Computed values

1. SiGe in #58: r²SCAN lattice constant a 5.546 Å, lattice constant b 7.836 Å, lattice constant c 3.922 Å
2. Zr₆PtSb₂ in #157, antimony-site arsenic, substitution level 1/12: r²SCAN lattice constant a 7.827 Å, lattice constant c 3.708 Å, mean distance from the doped site to its 9 nearest neighbours 2.931 Å, change in volume per atom -0.665 %
3. La₃HfBi₅ in #193, hafnium-site niobium, substitution level 1/4: r²SCAN lattice constant a 9.861 Å, lattice constant c 6.539 Å, mean distance from the doped site to its 8 nearest neighbours 3.027 Å, change in volume per atom -0.531 %
4. Hf₅ZrC₄N₂ in #156, carbon-site phosphorus (site 1 of 4), substitution level 1/16: r²SCAN lattice constant a 3.286 Å, lattice constant c 16.08 Å, mean distance from the doped site to its 6 nearest neighbours 2.422 Å, change in volume per atom 1.765 %